compound	system	method	remark	result
(101)-oriented α-cristobalite SiO₂ with 4.9 single surface silanol groups per square nanometer	etch step (*O)3SiF + CF2(g) → (*O)2SiF-CF2-*O (CF2 inserting into the Si-O back bond), 1.63 nm² cell	HSE06-D3(BJ)//r2SCAN+rVV10	-	calculated E_g of the thin slab before reaction, surface states included 7.75 eV; slab valence band maximum (VBM) including surface states, relative to vacuum, before reaction -9.15 eV; slab LUMO energy vs. vacuum before the reaction step -1.40 eV; calculated thin-slab band gap including surface states at the transition state 7.34 eV; calculated post-reaction thin-slab bandgap (products adsorbed, surface states included) 7.57 eV
(100) silicon with a 2×1 dimer reconstruction and every dimer atom singly Cl-terminated	etch step (*Si)2(*SiCl)SiCl + HCl(g) → (*Si)2SiCl2 + *SiHCl (HCl breaking the Si-Si dimer bond; biaxially strained by +2%), 1.23 nm² cell	HSE06-D3(BJ)//r2SCAN+rVV10	its k-points omit Γ, so the gap may be too wide	calculated E_g of the thin slab before reaction, surface states included 1.91 eV; slab valence band maximum (VBM) including surface states, relative to vacuum, before reaction -6.67 eV; slab LUMO energy vs. vacuum before the reaction step -4.76 eV; calculated thin-slab band gap including surface states at the transition state 1.97 eV; calculated post-reaction thin-slab bandgap (products adsorbed, surface states included) 1.94 eV
a-Si₃N₄ with 4.3 NH₂/nm² and 4.3 NH/nm²	etch step (*N)3Si(NH2) + H2O(g) → (*N)3Si(OH) + NH3(g) (H2O replacing NH2), at the Si that starts bonded to N at 1.72, N at 1.75, N at 1.77 and N at 1.77 Å, whose 1.72 Å bond breaks, 1.16 nm² cell	r2SCAN+rVV10	one patch of a glass that a learned potential made; one site of one small amorphous model; the surface is metastable, as it has a lower form	calculated E_g of the thin slab before reaction, surface states included 3.74 eV